Compound  Symmetry  Case  Functional  Result
Bi$_{2}$TiInO$_{6}$  Amm2  -  AM05  volume 14.6 Å³/atom
ZrSnSe$_{4}$  -  nanosheet  r²SCAN  work function 6.14 eV